Simulation summary

- Al3V [I4/mmm, #139], D0₂₂, ideal shear in the (001)[010] system, relaxed (other stresses zero): r2SCAN (remark: past the first instability in r2SCAN) distance between the V-Al neighbours that the load stretches most (at 24.5% shear strain) 3.322 Å, distance between the V-Al neighbours that the load stretches most (at 26.8% shear strain) 3.386 Å, distance between the V-Al neighbours that the load stretches most (at 28% shear strain) 3.424 Å, distance between the V-Al neighbours that the load stretches most (at 29.8% shear strain) 3.480 Å